First-principles data

Within r2SCAN, substitutional vanadium in diamond (C) (charge +1, V relaxed off the site) is found to have a minimum principal value of the onsite force-constant tensor Φ_ii of the vanadium atom of 24.5 eV/Å², a middle eigenvalue of the on-site force-constant matrix of V of 59.9 eV/Å² and a largest eigenvalue of the on-site force-constant matrix of V of 59.9 eV/Å².